Computed values

rhombohedral ZnCr₂GeO₆ (R3, #146) | r2SCAN+U | avg. Bader charge (Zn) 1.37 e | avg. Bader charge (Cr) 1.89 e | avg. Bader charge (Ge) 2.49 e | avg. Bader charge (O) -1.27 e